Simulation summary

r2SCAN run on PuFe2Si2 in C2/m finished: electrons per atom (filled shells, Pu 6d) = 2.8, band centre from the Fermi level (filled shells, Pu 6d) = -3.35 eV, electrons per atom (filled shells, Pu 5f) = 5.3, band centre from the Fermi level (filled shells, Pu 5f) = -1.17 eV, electrons per atom (filled shells, Fe 3d) = 6.8, band centre from the Fermi level (filled shells, Fe 3d) = -2.51 eV
r2SCAN run on La2Rh2In3 in C2/m finished: plasma frequency = 3.42 eV, rms Fermi velocity = 4.21 ×10⁵ m/s, resistivity times mean free path = 19.0 ×10⁻¹⁶ Ω m², lowest plasma frequency = 2.90 eV, highest plasma frequency = 3.81 eV, resistivity times mean free path along best axis = 16.0 ×10⁻¹⁶ Ω m²